Ge2C3 (C2/m) by vdW-DF3-opt2 (remark: doubtful: it includes the strain energy of another functional's geometry) => heat of formation 0.9 eV atom⁻¹
TiNb3C2P2 (P3m1) by PET-MAD-S 1.6 (machine-learned potential) => heat of formation -1.0 eV atom⁻¹
LuYTl2Te3S (Pm) by PBEsol => heat of formation -1.1 eV atom⁻¹
KSrP (F-43m) by LDA => heat of formation -0.7 eV atom⁻¹